[r²SCAN] Dy2Hg2Sn (Immm, no. 71): formation energy = -0.49 eV per atom
[r²SCAN] Ti2TaB4 (Pmm2, no. 25): formation energy = -0.98 eV per atom
[r2SCAN+rVV10] Ba2AuP7 (P2_1/m, no. 11): formation energy = -0.63 eV per atom
[r2SCAN+rVV10] NaTlI (Cmcm, no. 63): formation energy = -0.89 eV per atom
[r²SCAN] Rh6CdAs4 (P-6m2, no. 187): formation energy = -0.48 eV per atom
[r²SCAN] LiTi2Al3 (Cmmm, no. 65): formation energy = -0.34 eV per atom
[GGA-PBEsol] Ta4BC3 (Cmcm): formation energy = -0.72 eV per atom
[r²SCAN] HoTa4C5 (I4/m, no. 87): formation energy = -0.64 eV per atom
[r²SCAN] Li2SnTeO6 (R3): formation energy = -1.73 eV per atom
[r²SCAN] BaCdSnAs (P4/nmm, no. 129): formation energy = -0.66 eV per atom
[r2SCAN+rVV10] calcium thiocyanate (P2_1/c, no. 14): formation energy = -0.49 eV per atom
[r2SCAN+D4] TiBr2F2 (I4/mmm): formation energy = -2.48 eV per atom
[r2SCAN+rVV10] IrTeI (P2_1/m, no. 11): formation energy = -0.22 eV per atom
[r2SCAN+rVV10] Rb2KPtH3 (P4/mmm): formation energy = -0.32 eV per atom
[r²SCAN] Li3Pd2H (P-3m1, no. 164): formation energy = -0.42 eV per atom
[r²SCAN] double perovskite Sr2InSbO6: formation energy = -2.42 eV per atom
[r2SCAN+rVV10] ThRuBe (P-6m2, no. 187): formation energy = -0.31 eV per atom
[r2SCAN+rVV10] Te3O8 (C2, no. 5): formation energy = -1.03 eV per atom
[r2SCAN+U] CuCoO2 delafossite: formation energy = -1.05 eV per atom
[r²SCAN] β-zinc molybdenum oxide: formation energy = -1.98 eV per atom; vs observed: ZnMoO4 (P-1): formation enthalpy = -1139.7 kJ/mol
[r²SCAN] SrPd9Sb2P3 (P4mm, no. 99): formation energy = -0.57 eV per atom
[HSE06+D3] Tl2IBr (Fm-3m): formation energy = -0.77 eV per atom
[r2SCAN+rVV10] YRh2Si (R-3m, no. 166): formation energy = -1.07 eV per atom
[r2SCAN+rVV10] In3SbSe2 (P3m1, no. 156): formation energy = -0.42 eV per atom
[r2SCAN+rVV10] Hf5Si3N (I4/mcm, no. 140): formation energy = -1.02 eV per atom
[DFT-LDA] LaPd2Si2 (I4/mmm, no. 139): formation energy = -0.99 eV per atom
[r²SCAN] BiTh2N2 (I4/mmm, no. 139): formation energy = -1.73 eV per atom
[r2SCAN+rVV10] CsAg2AuS2 (C2/m, no. 12): formation energy = -0.51 eV per atom
[r²SCAN] Ca2Pd2Zn (Immm, no. 71): formation energy = -0.70 eV per atom
[HSE] ordered CsBr0.5Cl2.5 (P2_1/m, no. 11): formation energy = -1.12 eV per atom
[HSE] NaAgSe (P4/nmm, no. 129): formation energy = -0.73 eV per atom
[HSE] NaCa2Sb (R-3m): formation energy = -0.55 eV per atom